First-principles data

cubic Y2O3 (Ia-3), Al on Y's site, charge +2, spin 1, on the Y site with 6 O at a mean 2.28 Å, about C2 symmetry, nucleus: O with 4 Y at 2.22 to 2.38 Å, 2.74 Å from the atom with the most spin, mean of 2 alike
functional: DD-PBE0 on HSE06 geometries
remark: the sign means little, as η is near 1
eQV_zz/h at the ¹⁷O nucleus: -1.03 MHz

zircon-type HfSiO₄, titanium substitutional on hafnium complexed with hydrogen at an interstitial site, charge 0, spin 1/2, about C1 symmetry, nucleus: O with 1 Si at 1.61 Å, 1 Ti at 2.03 Å and 1 Hf at 2.20 Å, 2.03 Å from the atom with the most spin
functional: r²SCAN on HSE06 geometries
eQV_zz/h at the ¹⁷O nucleus: 2.96 MHz
atomic spin population (Voronoi partitioning): 0.023 electrons

bixbyite In2O3 (Ia-3), Ir on In's site, charge +2, spin 1, on the In site with 6 O at a mean 2.18 Å, about Ci symmetry, nucleus: O with 1 Ir at 2.02 Å and 3 In at 2.22 to 2.28 Å, 2.02 Å from the atom with the most spin, mean of 2 alike
functional: r²SCAN on HSE06 geometries
eQV_zz/h at the ¹⁷O nucleus: -5.06 MHz
atomic spin population (Voronoi partitioning): 0.024 electrons

alpha-Al2O3 (R-3c), Ge on Al's site next to Y on Al's site, charge 0, spin 1/2, about C3 symmetry, nucleus: O with 3 Al at 1.84 to 1.96 Å and 1 Ge at 1.98 Å, 1.98 Å from the atom with the most spin, mean of 3 alike
functional: r²SCAN on HSE06 geometries
remark: this charge is never the stable one
eQV_zz/h at the ¹⁷O nucleus: 2.51 MHz
atomic spin population (Voronoi partitioning): 0.113 electrons

monoclinic HfO₂ (P2₁/c), technetium substitutional on hafnium, charge +1, spin 1, about C1 symmetry, nucleus: O with 1 Tc at 1.93 Å and 2 Hf at 2.14 to 2.20 Å, 1.93 Å from the atom with the most spin
functional: r²SCAN on HSE06 geometries
eQV_zz/h at the ¹⁷O nucleus: -4.02 MHz
atomic spin population (Voronoi partitioning): 0.085 electrons

ZrSiO4 (I41/amd), F on O's site next to interstitial H, charge +1, spin 1/2, about C1 symmetry, nucleus: O with 1 Si at 1.61 Å and 2 Zr at 2.21 to 2.23 Å, 2.21 Å from the atom with the most spin
functional: r²SCAN on HSE06 geometries
remark: this charge is never the stable one; the sign means little, as η is near 1
eQV_zz/h at the ¹⁷O nucleus: -2.46 MHz

InGaZnO₄ (P2/m), oxygen monovacancy complexed with an oxygen monovacancy, Ga and Zn ordered in rows, charge +1, spin 1/2, on the O site with 3 In and 1 Zn at a mean 2.12 Å and the O site with 3 In and 1 Zn at a mean 2.12 Å, about C2h symmetry, nucleus: O with 1 Zn at 1.98 Å and 3 In at 2.15 to 2.17 Å, 3.91 Å from the atom with the most spin, mean of 4 alike
functional: r²SCAN on HSE06 geometries
remark: this charge is never the stable one; the sign means little, as η is near 1
eQV_zz/h at the ¹⁷O nucleus: 1.03 MHz

HfZrO₄ (Pc), rhodium substitutional on hafnium, polar orthorhombic phase, Hf and Zr in alternate (001) planes, charge +1, spin 1, about C1 symmetry, nucleus: O with 1 Rh at 1.80 Å, 1 Hf at 2.48 Å and 1 Zr at 2.51 Å, 1.8 Å from the atom with the most spin
functional: r²SCAN on HSE06 geometries
eQV_zz/h at the ¹⁷O nucleus: 2.14 MHz
atomic spin population (Voronoi partitioning): 0.569 electrons

tetragonal SrTiO₃, ruthenium substitutional on titanium, charge +2, spin 1, about C1 symmetry, nucleus: O with 1 Ti at 1.96 Å, 1 Ru at 1.97 Å and 2 Sr at 2.72 to 2.76 Å, 1.97 Å from the atom with the most spin
functional: r²SCAN on HSE06 geometries
remark: some of the distortion may be the host's own
eQV_zz/h at the ¹⁷O nucleus: -4.08 MHz
atomic spin population (Voronoi partitioning): 0.093 electrons

monoclinic ZrO₂, carbon substitutional on oxygen complexed with a germanium substitutional on zirconium, charge +1, spin 1/2, on the O site with 4 Zr at a mean 2.21 Å, about C1 symmetry, nucleus: O with 3 Zr at 2.01 to 2.16 Å, 3.11 Å from the atom with the most spin
functional: PBEsol on HSE06 geometries
remark: this charge is never the stable one; the sign means little, as η is near 1
eQV_zz/h at the ¹⁷O nucleus: 0.23 MHz

hexagonal La₂O₃, fluorine substitutional on oxygen complexed with a germanium substitutional on lanthanum, charge -1, spin 1/2, on the O site with 4 La at a mean 2.39 Å, about C1 symmetry, nucleus: O with 5 La at 2.39 to 2.85 Å, 3.44 Å from the atom with the most spin
functional: r²SCAN on HSE06 geometries
remark: this charge is never the stable one
eQV_zz/h at the ¹⁷O nucleus: 1.35 MHz
atomic spin population (Voronoi partitioning): 0.024 electrons

rutile TiO₂ (P4₂/mnm), tungsten substitutional on titanium, charge 0, spin 1, about Cs symmetry, nucleus: O with 2 Ti at 1.95 to 2.00 Å and 1 W at 1.99 Å, 4.6 Å from the atom with the most spin, mean of 2 alike
functional: r²SCAN on HSE06 geometries
remark: the sign means little, as η is near 1
eQV_zz/h at the ¹⁷O nucleus: 1.65 MHz

MgO, nickel substitutional on magnesium, charge 0, spin 1, about Oh symmetry, nucleus: O with 5 Mg at 2.10 Å and 1 Ni at 2.11 Å, 2.11 Å from the atom with the most spin, mean of 6 alike
functional: r²SCAN on HSE06 geometries
eQV_zz/h at the ¹⁷O nucleus: -1.75 MHz
atomic spin population (Voronoi partitioning): 0.052 electrons

alpha-quartz SiO2 (P3221), Os on Si's site, charge +2, spin 1, about C2 symmetry, nucleus: O with 1 Si at 1.74 Å and 1 Os at 1.78 Å, 1.78 Å from the atom with the most spin, mean of 2 alike
functional: r²SCAN on HSE06 geometries
remark: the ground state is unsure
eQV_zz/h at the ¹⁷O nucleus: -6.40 MHz
atomic spin population (Voronoi partitioning): 0.238 electrons

cubic diamond (C), substitutional beryllium complexed with substitutional oxygen, charge -1, spin 1/2, about Cs symmetry, nucleus: O with 2 C at 1.45 Å and 1 Be at 1.62 Å, part of the defect, 2.07 Å from the atom with the most spin
functional: DD-PBE0 on HSE06 geometries
remark: the sign means little, as η is near 1
eQV_zz/h at the ¹⁷O nucleus: -11.0 MHz

rutile SnO2 (P42/mnm), N on O's site next to N on O's site, charge 0, spin 1, about C2h symmetry, nucleus: O with 3 Sn at 2.06 to 2.08 Å, 2.92 Å from the atom with the most spin, mean of 4 alike
functional: r²SCAN on HSE06 geometries
eQV_zz/h at the ¹⁷O nucleus: 6.00 MHz
atomic spin population (Voronoi partitioning): 0.024 electrons